DFT results

orthorhombic In5MgY6 [No. 65] was studied in DFT-r2SCAN, where its formation energy per atom equals -0.55 eV/atom.